formula, symmetry, case, theory, d_min(B-W) [Å], distance from B to the nearest ideal W lattice site [Å]
W, Im-3m, "interstitial B, most stable site, B next to 6 W", DFT-r2SCAN, 1.97, 1.59